Computed values

| Crystal | Space group | System | Functional | Remark | Result |
|---|---|---|---|---|---|
| Al | Fm-3m | interstitial N at the intrinsic stacking fault on (111) | r2SCAN (VASP) | not checked against measurements | segregation energy (on the lowest site in the fault, negative if bound) -0.096 eV |
| an isolated pair of neutral Ne and Nb atoms | - | lowest electronic state found, positive if the Nb end is positive | scalar-relativistic r2SCAN | - | dipole moment (1.8 Å apart) -1.76 D; dipole moment (2 Å apart) -1.40 D; dipole moment (2.2 Å apart) -1.16 D; dipole moment (2.4 Å apart) -0.96 D; dipole moment (2.6 Å apart) -0.77 D |